DFT results

Crystal; Case; Theory; Closest nonbonded contact between adsorbate H and surface Y [Å]; Maximum change in C–H bond length upon adsorption [Å]
CH4 adsorbed on fluorinated bixbyite Y2O3(111), with 3.1 bridging F per nm²; coverage 0.52 per nm², intact; r2SCAN+rVV10; 3.06; 0.006